Compound	Space group	System	Theory	Remark	Result	measured
cotunnite HfO2	No. 62	Se atom occupying an O lattice site (3-fold site), 1 out of 16	PBEsol	-	calculated largest Eg near the Fermi energy 2.552 eV; calculated energy gap between occupied and unoccupied states 2.552 eV	undoped HfO2 (phase not stated): band gap 5.68 eV
Ni2Cu2Al3	No. 160	Pd atom occupying a Ni lattice site (site 2 of 2), 25% Pd doping	r²SCAN	-	lattice parameter a 2.731 Å; lattice constant c 42.46 Å; doped-site bond distance d_avg, averaged over the 12 nearest neighbours 2.676 Å; ΔV/V (per-atom volumes) 3.207 %	-
Au2Ag7Ga2	C2/m	(110) surface, 4.6 Å film	r²SCAN	-	D(E) averaged from about 0.2 eV below to about 0.2 eV above EF 0.332 states/eV per atom	-
TaW3S7Te	No. 156	neutral S vacancy (site 7 of 7), pure-element reservoirs, 36-atom supercell	SevenNet-l3i5 (machine-learned potential)	doubtful: it includes the strain energy of another functional's geometry	formation energy 2.29 eV	-